- AgCuCa₃ [Pmc2₁, orthorhombic], (021) slab: r2SCAN+rVV10 surface energy 0.77 J/m2
- Mn3Fe9Rh [P1], (02-1) surface: r²SCAN surface energy 2.34 J/m2
- In₁₁Ni₆Nd₅ [Cmmm, orthorhombic], (110) slab, ISPIN = 1: r²SCAN surface energy 1.22 J/m2
- Be₃K₄O₅ [C2/c, monoclinic], (20-3) slab: r²SCAN surface energy 0.59 J/m2
- Ni4In [I4/m], (100) surface: r²SCAN surface energy 1.71 J/m2
- Hf₂Sb₃Te [Pnnm, orthorhombic], (010) slab: r2SCAN+rVV10 surface energy 0.83 J/m2
- Al₄Ag₈Tb [I4/mmm, tetragonal], (001) slab: r²SCAN surface energy 0.85 J/m2
- AlHf₂ [I4/mcm, tetragonal], (332) slab: PBEsol (remark: perhaps lowered by a distortion) surface energy 2.00 J/m2
- MgZn2Te3 [Cc], (13-3) surface: r2SCAN+rVV10 surface energy 0.44 J/m2
- sodium orthoplumbate [P-1, triclinic], (011) slab: r²SCAN surface energy 0.56 J/m2
- Hg8Cd3TiTe12 [P1], (001) surface: r2SCAN+rVV10 surface energy 0.31 J/m2
- cubic barium disilicide, (211) slab: r²SCAN surface energy 0.76 J/m2